First-principles data

We ran DFT-PBEsol on a (100) slab of CeCu₂Ge₂ in I4/mmm, #139 (6.2 Å film) and found that its E_surf is 1.63 J/m^2. When a (11-20) slab of CaMn₂P₂ in P-3m1, #164 (7.5 Å film) is calculated with DFT-r2SCAN (remark: doubtful: it includes the strain energy of another functional's geometry), the E_surf is 1.13 J/m^2. We ran LDA (VWN) on a (110) slab of TaNbTc₂ in Fm-3m, #225 (4.5 Å film) (remark: doubtful: it includes the strain energy of another functional's geometry) and found that its E_surf is 2.99 J/m^2. When a (001) slab of MoSi in P2₁3, #198 (9.8 Å film) is calculated with DFT-r2SCAN (remark: doubtful: it includes the strain energy of another functional's geometry), the E_surf is 2.30 J/m^2.